Calculated properties

| compound | symmetry | system | functional | remark | overall reaction energy per removed atom [eV] |
|---|---|---|---|---|---|
| bulk ZrF4 | C2/c | etch reaction ZrF4(s) + 2 HBr(g) → ZrF2Br2(g) + 2 HF(g) | RPBE//r2SCAN+rVV10 | only r2SCAN+rVV10 has a lab check's verdict | 0.84 |
| amorphous HfF4 | - | reaction Hf* + 4 F* + SiBr4(g) → Hf vacancy + HfF3Br(g) + SiFBr3(g) at a top Hf atom (originally bonded to 6 F), 1.39 nm² cell | RPBE//r2SCAN+rVV10 | r2SCAN+rVV10 missed its lab check on which materials etch; one site of one small amorphous model | 0.47 |
| α-AlF3(01-12) with one added AlF3 unit | - | reaction Al* + 3 F* + 3 Hhfac(g) → Al(hfac)3(g) + 3 HF(g) at the added Al atom (originally bonded to 5 F), 1.92 nm² cell | ωB97M-V//r2SCAN+rVV10 | r2SCAN+rVV10 missed its lab check on which materials etch | 1.73 |
| ZrF4(-111) in the β phase | - | reaction Zr* + 4 F* + 2 HCOOH(g) → Zr vacancy + ZrF2(HCOO)2(g) + 2 HF(g) at a top Zr atom (originally bonded to 6 F), 1.80 nm² cell | rev-vdW-DF2//r2SCAN+rVV10 | r2SCAN+rVV10 missed its lab check on which materials etch | 2.55 |